RPBE run on AlMe adsorbed on bare Cu(111), 1.14 intact molecules per nm² finished: shortest bond from adsorbate Al to surface Cu = 2.45 Å
rev-vdW-DF2 run on AlH2(iPr-amd) adsorbed on Al-terminated θ-CuAl2(001), iPr-amd: N,N'-diisopropylacetamidinate finished: shortest bond from adsorbate Al to surface Cu = 2.50 Å, shortest bond from adsorbate Al to surface Al = 2.75 Å, shortest bond from adsorbate C to surface Al = 2.23 Å, shortest bond from adsorbate N to surface Al = 1.93 Å, shortest bond from adsorbate H to surface Al = 1.81 Å, Al-C bond length within the adsorbate = 2.53 Å